[harmonic transition-state theory on r2SCAN+rVV10//rev-vdW-DF2] surface reaction CHCHO_ads → CHCO_ads + H_ads on single-crystal Cu(111) (remark: the same calculation in rev-vdW-DF2 missed its lab check on barriers): log10 of the forward rate constant in s⁻¹ at 200 °C = 4.2, log10 of the forward rate constant in s⁻¹ at 300 °C = 5.9, log10 of the forward rate constant in s⁻¹ at 400 °C = 7.1, log₁₀(k_−1/s⁻¹), reverse step, per site with θ = 1 for each reacting adsorbate, T = 300 °C = 5.8
[harmonic transition-state theory on RPBE//rev-vdW-DF2] reaction Ir(cyclo[CH2CHCHCHCHCH])(MeCp)* → Ir(MeCp)* + cyclo[CH2CHCHCHCHCH]* on Ir(211) (remark: a pose with a barely broken bond is lower; an earlier saddle may be higher): log10 of the forward rate constant in s⁻¹ at 200 °C = 13.0, log10 of the forward rate constant in s⁻¹ at 300 °C = 13.1, log10 of the forward rate constant in s⁻¹ at 400 °C = 13.0
[harmonic transition-state theory on r2SCAN+rVV10//rev-vdW-DF2] the reaction OH* → H* + O* on Rh(111) (remark: the same calculation in rev-vdW-DF2 missed its lab check on barriers; the slab's lower magnetic state isn't used): log10 of the forward rate constant in s⁻¹ at 200 °C = 3.1, log10 of the forward rate constant in s⁻¹ at 300 °C = 4.8, log10 of the forward rate constant in s⁻¹ at 400 °C = 6.1, log₁₀(k_−1/s⁻¹), reverse step, per site with θ = 1 for each reacting adsorbate, T = 300 °C = 1.9
[harmonic transition-state theory on r2SCAN+rVV10//rev-vdW-DF2] Ti(NH)Br2* dissociation to TiNBr2* + H* on the TiN(100) surface exposing both N and Ti (remark: the same calculation in rev-vdW-DF2 missed its lab check on barriers): log10 of the forward rate constant in s⁻¹ at 200 °C = 0.2, log10 of the forward rate constant in s⁻¹ at 300 °C = 2.3, log10 of the forward rate constant in s⁻¹ at 400 °C = 3.8, log₁₀(k_−1/s⁻¹), reverse step, per site with θ = 1 for each reacting adsorbate, T = 300 °C = 6.9
[harmonic transition-state theory on r2SCAN+rVV10//rev-vdW-DF2] Ti(CH2)(CH3)* → Ti(CH3)* + CH2* on Al-terminated Al3Ti(110) (remark: the same calculation in rev-vdW-DF2 missed its lab check on barriers; may include the slab's own magnetism; the saddle has no imaginary mode on a rigid slab): log10 of the forward rate constant in s⁻¹ at 200 °C = 1.7, log10 of the forward rate constant in s⁻¹ at 300 °C = 3.9, log10 of the forward rate constant in s⁻¹ at 400 °C = 5.4
[harmonic transition-state theory on RPBE//rev-vdW-DF2] surface reaction MoO(OH)F2_ads → MoO2F2_ads + H_ads on single-crystal Mo(110): log10 of the forward rate constant in s⁻¹ at 200 °C = 5.8, log10 of the forward rate constant in s⁻¹ at 300 °C = 7.1, log10 of the forward rate constant in s⁻¹ at 400 °C = 8.1, log₁₀(k_−1/s⁻¹), reverse step, per site with θ = 1 for each reacting adsorbate, T = 300 °C = -2.5
[harmonic transition-state theory on r2SCAN+rVV10//rev-vdW-DF2] CH3NC(CH3)NCH2* + O* → CH3NC(CH3)NCH* + OH* step on the (0001) surface of Ru (remark: the same calculation in rev-vdW-DF2 missed its lab check on barriers): log10 of the forward reaction rate per site in s⁻¹ at unit coverages and 200 °C = -2.1, log10 of the forward reaction rate per site in s⁻¹ at unit coverages and 300 °C = 0.6, log10 of the forward reaction rate per site in s⁻¹ at unit coverages and 400 °C = 2.6, log₁₀(k_−1/s⁻¹), reverse step, per site with θ = 1 for each reacting adsorbate, T = 300 °C = 4.7
[harmonic transition-state theory on optB88-vdW//rev-vdW-DF2] CH3CCHC* dissociation into CH3C* and CHC* on the Ni/Si-terminated NiSi(111) surface (remark: the same calculation in rev-vdW-DF2 missed its lab check on barriers): log10 of the forward rate constant in s⁻¹ at 200 °C = -7.5, log10 of the forward rate constant in s⁻¹ at 300 °C = -4.0, log10 of the forward rate constant in s⁻¹ at 400 °C = -1.4, log₁₀(k_−1/s⁻¹), reverse step, per site with θ = 1 for each reacting adsorbate, T = 300 °C = 2.6
[harmonic transition-state theory on RPBE//rev-vdW-DF2] the reaction CH3NC* → CH3N* + C* on Si-terminated C49-TiSi2(021) (axes a < c < b): log10 of the forward rate constant in s⁻¹ at 200 °C = 4.9, log10 of the forward rate constant in s⁻¹ at 300 °C = 6.4, log10 of the forward rate constant in s⁻¹ at 400 °C = 7.4, log₁₀(k_−1/s⁻¹), reverse step, per site with θ = 1 for each reacting adsorbate, T = 300 °C = -3.3
[harmonic transition-state theory on optB88-vdW//rev-vdW-DF2] CH3CH2C* → CH3CHC* + H* on the Al-terminated RuAl(100) surface (remark: the same calculation in rev-vdW-DF2 missed its lab check on barriers): log10 of the forward rate constant in s⁻¹ at 200 °C = 8.2, log10 of the forward rate constant in s⁻¹ at 300 °C = 9.0, log10 of the forward rate constant in s⁻¹ at 400 °C = 9.6, log₁₀(k_−1/s⁻¹), reverse step, per site with θ = 1 for each reacting adsorbate, T = 300 °C = 8.3
[harmonic transition-state theory on RPBE//rev-vdW-DF2] reaction NiCp(NO)* + H* → Ni(NO)* + CpH* on Al/Ni-terminated NiAl(110) (remark: the saddle is only one stage's, and another may be higher; DFT didn't follow the whole path): log10 of the forward reaction rate per site in s⁻¹ at unit coverages and 200 °C = -6.2, log10 of the forward reaction rate per site in s⁻¹ at unit coverages and 300 °C = -2.7, log10 of the forward reaction rate per site in s⁻¹ at unit coverages and 400 °C = -0.2, log₁₀(k_−1/s⁻¹), reverse step, per site with θ = 1 for each reacting adsorbate, T = 300 °C = 6.8
[harmonic transition-state theory on r2SCAN+rVV10//rev-vdW-DF2] the reaction CH3C(O)CHC(CH2)O* → CH3CCHC(CH2)O* + O* on Sc/Si-terminated ScSi(010) (axes c < a < b) (remark: the same calculation in rev-vdW-DF2 missed its lab check on barriers; the program warned about an electronic state; the surface itself rearranges): log10 of the forward rate constant in s⁻¹ at 200 °C = -2.8, log10 of the forward rate constant in s⁻¹ at 300 °C = -0.2, log10 of the forward rate constant in s⁻¹ at 400 °C = 1.7, log₁₀(k_−1/s⁻¹), reverse step, per site with θ = 1 for each reacting adsorbate, T = 300 °C = 0.5